Calculated properties

When zinc blende GaN co-doped with 8.33% Zn and 8.33% Ge on the cation sites (no applied stress, one SQS realization with cell contents Ga40Zn4Ge4N48) is calculated with DFT-PBEsol (remark: not checked against measurements), the energy relative to the wurtzite phase is -8.5 meV per formula unit.
We ran r2SCAN+rVV10 on a gain peak (mostly the C-O stretch of CO bonded to Ru) in the infrared difference spectrum (after less before, reacting groups only, field normal to the surface, 20 cm-1 line width) of the step Ru(dmbd)(CO)3 → Ru(dmbd)(CO)2* + CO* (dmbd = 2,3-dimethylbutadiene) on bare Al(111) (1.1 nm² cell) (remark: not checked against measurements; the product may have lower forms) and found that its infrared intensity gained (per cell, as that of one line of the same height) is 160 km/mol.
When the indium-nitrogen pair (In_Zn–N_O) in wurtzite zinc oxide in No. 186 (charge +1, spin 1/2, about C1 symmetry, nucleus: Zn with 3 O at 1.93 to 1.96 Å and 1 N at 2.12 Å, 2.12 Å from the atom with the most spin) is calculated with PBEsol on HSE06 geometries, the quadrupole coupling eQVzz/h of ⁶⁷Zn is 27.1 MHz and the net spin on the atom (in its Voronoi cell) is 0.056 electrons.
When the hafnium-fluorine pair (Hf_Si–F_i) in α-quartz silica in No. 154 (overall spin moment 1 μB when the defect charge is 0, 0 μB when it is -1, metastable arrangement when it is -1) is calculated with DFT-r2SCAN (remark: such values missed their lab check), the effective phonon energy (charge 0, along the 0/-1 configuration coordinate) is 27 meV, the relaxation energy (charge -1, from the geometry of charge 0) is 1.80 eV, the Huang Rhys factor (charge -1, from the geometry of charge 0) is 54, the effective phonon energy (charge -1, along the 0/-1 configuration coordinate) is 28 meV and the emission width at 0 K (electron capture at charge 0) is 0.72 eV.
We ran r2SCAN molecular dynamics on the recoil ejection of MoCl2 from the surface of 1L MoS2 with 2.9 Cl_S substitutions per nm² (outward-normal kick to the whole MoCl2 group incl. shared ligands, 4 Mo-S and 4 Cl-Mo bonds to the surface, Mo 1.90 Å below the highest atom, 1.40 nm² cell, 0 K, one trajectory, 13.12 eV recoil) and found that its magnetic moment within the MoCl2's atomic spheres (at 14.8 fs) is 0.48 μB, its magnetic moment within the MoCl2's atomic spheres (at 30.71 fs) is 1.51 μB, its magnetic moment within the MoCl2's atomic spheres (at 49.44 fs) is 2.28 μB, its magnetic moment within the MoCl2's atomic spheres (at 72.46 fs) is 2.34 μB, its magnetic moment within the MoCl2's atomic spheres (at 97.45 fs) is 2.46 μB and its magnetic moment within the MoCl2's atomic spheres (at 125.57 fs) is 2.77 μB.
We ran ωB97M-V/SMD//B3LYP-D4 on the aqueous-phase reaction between CH3C(O)OOH and SiF(OH)2(GeH3) forming CH3COOH and SiF(OH)2(OGeH3) (in pure water, 1 M undissociated molecules, continuum solvation only) (remark: checked against only a few measurements) and found that its Gibbs energy of reaction at 25 °C is -474.7 kJ/mol and its electronic energy of reaction is -481.3 kJ/mol.
When the reaction H2S(g) → S(surface) + H2(g) on S adsorbed on clean Nb(110), coverage 9.8 nm⁻² (A = 0.92 nm² per surface cell) is calculated with RPBE//r2SCAN+rVV10 (remark: r2SCAN+rVV10 missed its lab check; a rebuilt layer, which a real surface needn't reach), the mean reaction energy (from zero up to this coverage) is -2.22 eV.
We ran DFT-r2SCAN on an O atom (bonded to 3 In and 1 Zn; 3.38 Å from the defect) at an O vacancy (charge 0; the missing O was bonded to 2 In and 2 Zn; nearest metals Zn at 1.6 Å, Zn at 1.7 Å, In at 2.0 Å, In at 2.3 Å and Ga at 3.3 Å) in amorphous In-Ga-Zn-O (In:Ga:Zn = 5:1:3) (remark: not checked against measurements; a learned potential made the glass; the structure isn't a minimum in HSE06; with the core hole its sign may differ) and found that its initial-state O 1s binding-energy shift (relative to its element's mean in the defect-free film) is -0.01 eV and its initial-state O 1s binding-energy shift (relative to the same atom without the defect) is 0.07 eV.
When an In atom (bonded to 5 O at 2.09 to 2.22 Å) in amorphous In-Ga-Zn-O (In:Ga:Zn = 10:1:1) (melt-quench model no. 7, without defects) is calculated with LAK on r2SCAN geometries (remark: such values missed their lab check, which had only other elements; a learned potential made the glass), the quadrupole coupling C_Q of ¹¹⁵In is -205 MHz.
We ran rev-vdW-DF2//r2SCAN+rVV10 on a neutral N atom on As's site in clean GaAs (111)A substrate with the (2×2) surface structure (lateral cell area of 1.66 nm²) (remark: r2SCAN+rVV10 missed its lab check) and found that its segregation energy from the sixth atomic layer to the second atomic layer (a fourfold site) (negative if favourable) is 0.08 eV, its segregation energy from the sixth atomic layer to the second atomic layer (a threefold site) (negative if favourable) is -0.05 eV and its segregation energy from the sixth atomic layer to the fourth atomic layer (negative if favourable) is 0.16 eV.
We ran DFT-r2SCAN on the nearest metal to an H on metal at interstitial H (charge -1) in amorphous In-Ga-Zn-O (In:Ga:Zn = 1:3:6) (remark: such values missed their lab check; a learned potential made the glass; some sites include a lasting rearrangement of the glass; most sites probably have a lower form) and found that its size of the quadrupole coupling C_Q of ⁷¹Ga (mean over 8 sites where that is Ga) is 19.1 MHz, its size of the quadrupole coupling C_Q of ⁷¹Ga (lowest of 8 sites where that is Ga) is 13.1 MHz, its size of the quadrupole coupling C_Q of ⁷¹Ga (highest of 8 sites where that is Ga) is 23.5 MHz and its scatter (1σ) of the size of the quadrupole coupling C_Q of ⁷¹Ga (over 8 sites where that is Ga) is 4.2 MHz.
We ran r2SCAN with HSE06 band edges on substitutional oxygen on the phosphorus site (O_P) in InAlP2 in No. 115 (remark: this method missed its lab check) and found that its transition level above valence band (+1/-1) is 1.04 eV and its transition level below conduction band (+1/-1) is 1.22 eV.
When one W adatom on free-standing monolayer 1H-MoS2 with one Mo replaced by Nb (transition-state structure for through-plane migration across the sheet) is calculated with r2SCAN+rVV10 (remark: the path crosses beside the opening), the deformation energy of the sheet is 6.83 eV.
We ran DFT-r2SCAN on an In atom (bonded to 5 O; 2.63 Å from the defect) at an O vacancy (charge +2; the missing O was bonded to 1 In, 1 Ga and 2 Zn; nearest metals Zn at 1.9 Å, Ga at 2.2 Å, In at 2.6 Å, Zn at 2.7 Å and Zn at 3.0 Å) in low-density amorphous structure of InGaZnO4 at 4.75 grams per cubic centimetre (remark: not checked against measurements; a learned potential made the glass; includes a lasting rearrangement of the glass; without the cell's charged background, about 0.2 eV higher per unit of positive charge; with the core hole its sign may differ) and found that its initial-state In 1s binding-energy shift (relative to its element's mean in the defect-free film) is 0.16 eV and its initial-state In 1s binding-energy shift (relative to the same atom without the defect) is 0.04 eV.
We ran DFT-HSE06 on the aluminum-magnesium pair (Al_In–Mg_In) in bixbyite indium oxide in No. 206 (charge 0, spin 1/2, on the In site with 6 O at a mean 2.18 Å and the In site with 6 O at a mean 2.19 Å, about C1 symmetry, nucleus: O with 1 Al at 1.93 Å, 2 In at 2.25 to 2.26 Å and 1 Mg at 2.28 Å, 2.54 Å from the atom with the most spin) (remark: a lower, rearranged state exists) and found that its principal ¹⁷O hyperfine value (smallest in size) is 0.38 MHz, its principal ¹⁷O hyperfine value (middle in size) is 0.68 MHz, its principal ¹⁷O hyperfine value (largest in size) is -70.7 MHz and its core-polarization part of the isotropic ¹⁷O hyperfine coupling is 20.4 MHz.
When the P-containing symmetric tilt CSL boundary Σ13 (431)[-111] in fcc-Cu (dopant on Cu site, 3.07 dopant atoms/nm²) is calculated with DFT-r2SCAN, the shortest P-Cu distance is 2.23 Å, the Bader charge of the P solute is -0.59 e and the expansion normal to the boundary, relative to the clean one is 0.00 Å.
When the reaction Se (adatom) + Si (top layer) → Se (top layer) + Si (adatom) (an adatom's exchange into the top layer) on clean Si0.75Ge0.25(001)-(2×1), coherently strained to the Si lattice constant (−1.0%) (lateral cell area of 2.36 nm²) is calculated with transition-state theory on r2SCAN+rVV10 (remark: not checked against measurements; a bare dimer is flat rather than buckled in some state; one random arrangement of the alloy), the log10 of the rate constant of crossing the barrier in s⁻¹ (400 °C) is 0.5, the log10 of the rate constant of crossing the barrier in s⁻¹ (600 °C) is 3.4, the log10 of the rate constant of crossing the barrier in s⁻¹ (800 °C) is 5.2 and the log10 of the rate constant of crossing the barrier in s⁻¹ (1000 °C) is 6.4.
When an O atom (bonded to H and O, and to Hf of the surface; donating an H bond to F, donating an H bond to O; one of 2 alike) of intact adsorbed H2O2 on monoclinic HfO2 with a fluorinated (001) face carrying bridging fluorine at an areal density of 7.6 nm⁻² (at a coverage of 0.95/nm²) is calculated with PBEsol ΔSCF on r2SCAN+rVV10 geometries (remark: its lab check passed, but had no case like this; one of several forms of this termination; the surface is metastable, as it has a lower form; less sure, as electrons probably drifted into a level that the hole pulls down), the core-level O 1s binding energy (from the vacuum level of the adsorbate-free surface, calibrated to one measured line) is 540.28 eV and the core-level O 1s binding-energy shift (relative to the substrate's own line) is 3.77 eV.
When a free-standing 1.12 nm thick (0001) film of Re in P63/mmc (5 atomic layers, 300 K, current along [11-20]) is calculated with DFT-r2SCAN (remark: not checked against measurements), the ballistic conductance per width (Fermi level shifted by -0.2 eV) is 16.6 G₀/nm, the ballistic conductance per width (Fermi level shifted by -0.1 eV) is 17.6 G₀/nm, the ballistic conductance per width (Fermi level shifted by +0.1 eV) is 18.2 G₀/nm and the ballistic conductance per width (Fermi level shifted by +0.2 eV) is 18.2 G₀/nm.
We ran DFT-PBEsol on the band of the bend of OH bonded to Hf and two La (the 4th highest in wavenumber of 4 such; one mode per cell) at the reacting site after the step O-HfCl3* + H2O → O-HfCl2(OH)* + HCl (earlier: HfCl4 binds at O-H and loses Cl as HCl) on hydroxylated hexagonal La2O3(0001), with 10.0 OH per nm² (1.2 nm² cell) (remark: not checked against measurements; one of several forms of this termination; the product may have lower forms; less sure, as it couples to atoms that were held; rough, from few k-points) and found that its infrared intensity (per cell, summed over both in-plane directions) is 110 km/mol.
When amorphous indium germanium oxide (In:Ge = 5:1 in atomic ratio) with interstitial hydrogen (155-atom supercell, sample 1) is calculated with r2SCAN + transition-state theory (remark: a learned potential made the glass; the activation energy is too high, to judge by measurements on In-Ga-Zn oxides), the log10 of the defect's diffusivity in cm²/s (charge +1, at 100 °C) is -13.1, the log10 of the defect's diffusivity in cm²/s (charge +1, at 200 °C) is -10.9, the log10 of the defect's diffusivity in cm²/s (charge +1, at 300 °C) is -9.4 and the log10 of the defect's diffusivity in cm²/s (charge +1, at 400 °C) is -8.4.
When the SiH2N(CH3)2* fragmentation step giving N(CH3)2* + SiH2* on a CoSi2(110) slab with an Co/Si mixed termination is calculated with harmonic transition-state theory on r2SCAN+rVV10//rev-vdW-DF2 (remark: the same calculation in rev-vdW-DF2 missed its lab check on barriers; the saddle has no imaginary mode on a rigid slab; the barrier may be too low, as DFT didn't follow the whole path), the log10 of the forward rate constant in s⁻¹ (200 °C) is 5.7, the log10 of the forward rate constant in s⁻¹ (300 °C) is 7.1, the log10 of the forward rate constant in s⁻¹ (400 °C) is 8.1 and the log10 of the backward rate constant in s⁻¹ (300 °C, per site at unit coverages) is 2.7.
When the cleavage of the Si–O bond by aqueous F⁻ in the Si(OH)2F-OSi(OH)3 cluster model of SiO2 (associative pathway, 2 additional explicit waters, etchant concentration 1 mol/L) is calculated with ωB97M-V/SMD//B3LYP-D4 (remark: this method missed its lab check), the gas-phase electronic part of the Gibbs energy barrier at 25 °C is 34.4 kJ/mol, the continuum solvation part of the Gibbs energy barrier at 25 °C is 38.0 kJ/mol, the zero-point part of the Gibbs energy barrier at 25 °C is -5.5 kJ/mol, the thermal enthalpy part of the Gibbs energy barrier at 25 °C is 0.0 kJ/mol and the entropic (-TΔS) part of the Gibbs energy barrier at 25 °C is -3.9 kJ/mol.
When an In atom (bonded to 5 O and 1 H; to 6 O without the defect; 2.09 Å from the defect) at an O vacancy with one H 3.3 Å away (charge -1; as H on metal; the missing O was bonded to 1 In and 2 Ga; the metals nearest to the vacant site are In at 1.5 Å, Ga at 1.7 Å, Ga at 2.7 Å, Ga at 3.5 Å and In at 3.7 Å) in amorphous indium-gallium oxide (1:1 In:Ga) is calculated with DFT-r2SCAN (remark: not checked against measurements; a learned potential made the glass; metals trap two of the electrons, and in HSE06 such forms are almost never as stable as charge +1; without the cell's charged background, about 0.2 eV higher per unit of positive charge; with the core hole its sign may differ), the initial-state In 1s binding-energy shift (relative to its element's mean in the defect-free film) is 0.24 eV and the initial-state In 1s binding-energy shift (relative to the same atom without the defect) is -0.08 eV.
We ran DFT-r2SCAN on interstitial H at the Σ3 (112)[1-10] symmetric tilt grain boundary in diamond-cubic Si (charge -1, one solute atom per 1.45 nm²) (remark: not checked against measurements; no finite-size charge correction) and found that its segregation energy from an interstitial site in bulk Si (negative if bound) (most stable site) is -0.75 eV.
When AlH3Cl on the Al/Cu-terminated (101) facet of the θ phase of CuAl2 is calculated with RPBE//rev-vdW-DF2 (remark: the same calculation in rev-vdW-DF2 missed its lab check; some starts fell apart, so it may be short-lived), the formation energy (against Al(s), HCl(g) and H2(g)) is -0.90 eV.
When an excess Ti atom dissolved in fluorosilicate glass (SiOF) at 7% F (midgap Fermi level) is calculated with DD-PBE0 on r2SCAN geometries (remark: not checked against measurements; the glass is a bond-switching model), the most stable charge state is 2 e.
When the exchange reaction SnH3Cl(g) + BH3(g) → SnH4(g) + BH2Cl(g) is calculated with ωB97M-V//ωB97X-D3(BJ) (remark: not checked against measurements), the activation enthalpy at 298 K (from separated reactants, singlet path) is 4.0 kJ/mol.
When the gas-phase ion-pair formation e⁻ + CoCp(CO)(SMe2) → CoCp(CO)⁻ + Me2S⁺ + e⁻ is calculated with PBE0-D3(BJ)//ωB97X-D3(BJ) (remark: not checked against measurements; the double hybrid and the other functionals disagree; a ground state's spin is unsure), the thermochemical threshold energy at 0 K is 8.28 eV.
When Hf diffusion along the Σ5 (210)[001] symmetric tilt grain boundary in fcc Rh is calculated with RPBE (remark: the same calculation in r2SCAN missed its lab check), the segregation energy from its most stable site in bulk Rh (negative if bound) is -0.46 eV.
We ran HISS on N_O + H near the a-Al2O3/bixbyite-In2O3(001) interface (located in bixbyite-type In2O3 at a distance of 7.2 Å from interface 1) (remark: one site in one model; the passivant doesn't stay bonded at the defect; a nearby site is lower; a lower state of another sort isn't counted; includes a wider rearrangement of the stack; an unsure charge correction; its depth differs with its charge; the same calculation in HSE06 missed its lab check) and found that its transition level above valence band of bixbyite In2O3 (+6/+5) is 0.94 eV.
We ran BEEF-vdW on rev-vdW-DF2 geometries on an ordered monolayer of the amine C4H11N (R-NH2 → RNH2*, R = butyl) on bare Pd(111) surface (grafting density 3.81 molecules/nm², 1 per simulation cell) (remark: not checked against measurements; r2SCAN+rVV10's magnetism here may be an artefact) and found that its reaction energy per molecule (from the uncoated surface and the gas, negative if favourable) is -0.71 eV and its work function of the uncoated surface is 5.47 eV.